Simulation summary

Task: estimate the r2SCAN+rVV10 with HSE06 band edges result for Li on As's site in alpha-As2Te3 [C2/m] (on the 4i site with 3 Te neighbours at a mean 2.67 Å, in the growth that favours it most, with chemical potentials relative to the elements of -1.77 eV for Li and -0.02 eV for As) (remark: not checked against measurements).
Answer: formation energy at the VBM for charge state 0 1.02 eV, formation energy at the VBM for charge state -2 1.31 eV and defect formation enthalpy with the Fermi energy at midgap 0.55 eV

Q: What does r2SCAN with HSE06 band edges give for fluorine in an interstitial position in Zn4SeS3 [P-43m] (atomically ordered alloy, growth limit most favourable to defect formation, fluorine chemical potential of -3.05 eV measured from the element) (remark: a lower state may be missing; not checked against measurements)?
A: The formation energy at the VBM for charge state +1 is 1.57 eV, the formation energy at the VBM for charge state -1 is 2.25 eV and the defect formation enthalpy with the Fermi energy at midgap is 0.73 eV.